Computed values

intermetallic BaAu2Al3 in No. 12, (110) facet, 8.4 Å thick film by MS0 => E_vac − EF 3.27 eV